Compound & Symmetry & Case & Method & Remark & Result \\
\hline
gas-phase dissociative electron attachment e⁻ + 4-FC6H4NH2 → C6H4F (SMILES Fc1cc[c]cc1) + NH2⁻ & - & parent molecule: 4-fluoroaniline & r2SCAN-D4//ωB97X-D3(BJ) & not checked against measurements & thermochemical threshold energy at 0 K 3.62 eV \\
two-atom system of uncharged Be and Te in free space & - & lowest electronic state found, head-on collision, vs. center-of-mass energy & scalar-relativistic LDA & not checked against measurements & distance of closest approach (at 1000 eV) 0.3739 Å; distance of closest approach (at 3000 eV) 0.2331 Å \\
tetragonal CuAl2 & I4/mcm & Ti_Al-C_i pair, theta-phase crystal structure, 96 atomic sites per supercell & r2SCAN & - & Ti-C distance (in the most stable configuration found) 4.62 Å \\
trisilylamine adsorbed on Si(111), with one H on each top Si atom & - & adsorbed as the whole molecule, 0.87 per square nanometre & RPBE-D3//r2SCAN+rVV10 & not checked against measurements & adsorption energy (negative if bound) -0.36 eV \\
gas-phase reaction SnCl4 + HF → SnFCl3 + HCl & - & - & CCSD(T)//PBE0-D3(BJ) & not checked against measurements; the barrier from the reactants' complex may be much higher & activation enthalpy at 298 K (one step, from separated reactants) 70.3 kJ/mol \\
isolated Rh adatom on two pseudomorphic Co layers grown on Rh(111) & - & - & transition-state theory on PBEsol & not checked against measurements; it's partly embedded in the top layer; the added element's arrangement is assumed; the prefactor is assumed, and may be tenfold off & rate per path of exchange with a surface atom (25 °C) 16000 s⁻¹; rate per path of exchange with a surface atom (100 °C) 1.1e+06 s⁻¹; rate per path of exchange with a surface atom (250 °C) 1.4e+08 s⁻¹; rate per path of exchange with a surface atom (400 °C) 2.2e+09 s⁻¹ \\
GaN & - & O interstitial, q = +1, 1 unpaired spin, defect density 1e20 cm⁻³, without phonon-carrier scattering & PBEsol (partly with r2SCAN force constants) + T-matrix and Boltzmann transport & the same calculation in r2SCAN missed its lab check on dopants that give free carriers; the defect's scattering is probably a little low; leaves out scattering by the defect's spin or reorientation; from a small supercell, whose images affect the defect strongly & mean phonon-defect scattering rate from the force-constant change alone (1 THz) 0.067 ns⁻¹; mean phonon-defect scattering rate from the force-constant change alone (1.5 THz) 0.40 ns⁻¹; mean phonon-defect scattering rate from the force-constant change alone (2 THz) 1.7 ns⁻¹; mean phonon-defect scattering rate from the force-constant change alone (3 THz) 23 ns⁻¹; mean phonon-defect scattering rate from the force-constant change alone (4 THz) 70 ns⁻¹; mean phonon-defect scattering rate from the force-constant change alone (6 THz) 40 ns⁻¹ \\
unsupported (111) nanosheet comprising 5 cationic layers of m-HfO2 (P21/c) & - & 2 O replaced by 2 F apiece on each surface per 49 Å² cell & r2SCAN+rVV10 & not checked against measurements & mean bond length of O bound to 4 cations (at the surface) 2.18 Å; mean Bader charge of O bound to 4 cations (at the surface) -1.34 e \\
LiF(100) & - & reaction Li* + F* + CH3CN(g) → Li vacancy + LiF(CH3CN)(g) at a top Li atom (originally bonded to 5 F), in-plane supercell area: 1.18 nm2 & r2SCAN+rVV10 & not checked against measurements & overall reaction energy per atom removed 3.35 eV \\
gas-phase ligand-exchange reaction SnCl4 + SiH3N(CH3)2 → Sn(N(CH3)2)Cl3 + SiH3Cl & - & - & ωB97X-D3(BJ) & - & activation entropy at 298 K and 1 bar (from separated reactants, singlet path) -193.7 J/(mol K); zero-point contribution to the activation enthalpy (from separated reactants, singlet path) 9.1 kJ/mol \\
dangling bond of N3≡Si• type near the Si3N4 interface with both polar faces of Al0.25Ga0.75N & - & N-face (000-1) Al0.25Ga0.75N/a-Si3N4 interface 2, 1.0 Å into the Si3N4 & HSE06 & one site in one model; this method missed its lab check & transition level above valence band of Al0.25Ga0.75N (+1/0) 3.23 eV; transition level below conduction band of Al0.25Ga0.75N (+1/0) 0.49 eV; transition level above valence band of amorphous Si3N4 (+1/0) 2.70 eV; transition level below conduction band of amorphous Si3N4 (+1/0) 1.75 eV; transition level above valence band of Al0.25Ga0.75N (0/-1) 3.44 eV; transition level below conduction band of Al0.25Ga0.75N (0/-1) 0.28 eV \\
SiO2 & P3121 & α-quartz structure, in shear on (11-20) along [0001], other stresses relaxed & HSE06 on r2SCAN geometries & the indices depend on the axes' setting, which may be turned 180° about c from the usual one; on a coarse k-mesh that may miss the band edges & band gap (at r2SCAN's highest stress) 7.51 eV \\
intermediate in the aqueous cleavage of the Si-H bond of Si(SiH3)(NH2)(OH)-H (a cluster model of silicon with nitrogen) by water & - & 3 further explicit waters, in pure water, associative path; at this point: adduct & ωB97M-V/SMD//B3LYP-D4 & - & Si-H Wiberg bond order (bond to the leaving group) 0.85; intrinsic atomic orbital charge on the central Si 1.21 e; intrinsic atomic orbital charge on the leaving H -0.22 e \\
β-Si3N4 & - & complex of substitutional C on the Si site and substitutional O on the N site, C1 geometry, q = -2 & HSE06 at r2SCAN's lattice & - & mean distance from O to 2 Si neighbours (for the defect's O) 1.614 Å; mean distance from C to 2 N neighbours (for the defect's C) 1.455 Å \\
hexagonal ZrCo3B2 & P6/mmm & relaxed using the r2SCAN functional & LAK + Boltzmann transport with a constant mean free path & the same calculation in r2SCAN missed its lab check; the lattice has imaginary phonons at 295 K in one or more functionals; the mean Hall coefficient's sign depends on the scattering that is assumed; so anisotropic that a polycrystal's value can lie far from the mean & apparent carrier density from the size of the mean Hall coefficient at 295 K 14.3 ×10²² cm⁻³; Hall mobility at 295 K per nm of mean free path 0.386 cm²/(V s) \\
glassy InGaZnO4 & - & Ga atom (bonded to 6 O; 3.90 Å from the defect) at an O vacancy holding one H (charge -1; as H on metal; the missing O was bonded to 1 In, 1 Ga and 1 Zn; nearest metals In at 1.5 Å, Ga at 1.6 Å, Ga at 2.6 Å, Ga at 3.5 Å and Ga at 3.6 Å) & HSE06 on r2SCAN geometries & such values missed their lab check; a learned potential made the glass; the structure isn't a minimum in HSE06; metals trap two of the electrons, and in HSE06 such forms are almost never as stable as charge +1 & quadrupole coupling C_Q of ⁷¹Ga 12.1 MHz \\